Calculations on gaseous Co(CH3N(CH3)NH)(acac) (acac: acetylacetonate) with r2SCAN-D4//ωB97X-D3(BJ) (remark: a ground state's spin is unsure) yield an energy of the doublet relative to the quartet of -24.7 kJ/mol.

Calculations on gaseous Ru(CH3CH(CH3)O)F4 with ωB97M-V//ωB97X-D3(BJ) yield an energy of the doublet relative to the quartet of 31.8 kJ/mol.